DFT results

Sr2LaTaO6 (R-3, No. 148)
functional: vdW-DF-C09
ΔHf: -3.39 eV/atom

HgCdZnSe3 (Imm2, No. 44)
functional: PBEsol+D3(BJ)
ΔHf: -0.40 eV/atom

NaAgF3 (Pm-3m, No. 221)
functional: GGA-PBEsol
ΔHf: -1.68 eV/atom

MoTiSnS6 (P3m1, No. 156)
functional: HSE06
remark: doubtful: it includes the strain energy of another functional's geometry
ΔHf: -0.73 eV/atom

SnGeTe3 (P-31m)
functional: HSE06
remark: doubtful: it includes the strain energy of another functional's geometry
ΔHf: -0.15 eV/atom

Au8In2Bi (P-1, No. 2)
functional: OFR2
remark: doubtful: it includes the strain energy of another functional's geometry
ΔHf: -0.06 eV/atom

Sc2Nb6AsP3 (Amm2, No. 38)
functional: r²SCAN
ΔHf: -0.91 eV/atom

Ti8NiHg3 (P4/mmm, No. 123)
functional: r²SCAN
ΔHf: -0.16 eV/atom

Ti2PdNiSi4 (Pm, No. 6)
functional: PET-OMat-S (machine-learned potential)
ΔHf: -0.51 eV/atom

Zr3Ta5Si8 (Pm)
functional: AM05
remark: doubtful: it includes the strain energy of another functional's geometry
ΔHf: -0.70 eV/atom

SnSi7C2Ge6 (R3m)
functional: GGA-PBEsol
ΔHf: 0.24 eV/atom

Ga2Sn4BiAs (Aem2)
functional: PET-OMat-S (machine-learned potential)
ΔHf: 0.02 eV/atom